Simulation summary

With r2SCAN meta-GGA, we obtain for Cl_O-Zr_Al in alpha-aluminum(III) oxide (R-3c) (remark: Cl_O–Zr_Al(-1) has rearranged away from the named sites; the host may rearrange around Cl_O–Zr_Al(-1)) an acceptor ionization energy (0/-) of 6.64 eV.
Calculations on an excess electron self-trapped as a small polaron in ecandrewsite (zinc metatitanate) with r2SCAN meta-GGA yield a stabilisation energy of the self-trapped state of 0.50 eV, a level position below the CBM of 1.31 eV, a lattice deformation energy of 0.81 eV and a hopping activation energy Ea of 0.07 eV.
With r2SCAN meta-GGA, we obtain for a D022 vanadium trialuminide(101) slab (Al termination above Al and V and, on the other side, Al termination above V) a surface energy γ̄ (mean of top and bottom surfaces) of 2.28 J m⁻² and a half the trace of the mean surface stress tensor (tensile positive) of 1.8 N/m.
With r²SCAN with HSE06 band edges, we obtain for a Mg_Al center in kyanite-type Al2GeO5 (on the 2i (0.45, 0.71, 0.7) site) (remark: further charges may be stable) a no-phonon line energy for electron trapping by the defect in charge state 0 of 4.72 eV, a reorganisation energy λ for electron capture by a centre of charge 0 of 1.26 eV, a mean energy of the phonons coupled to electron capture by a center of charge 0 of 72 meV, a lower limit of the Huang-Rhys parameter for electron capture at q = 0 of 17.6, a classical energy barrier to non-radiative electron capture by the defect in charge state 0 of 2.37 eV and a photoluminescence peak energy for radiative recombination of a conduction-band electron with the defect in charge state 0 of 3.46 eV.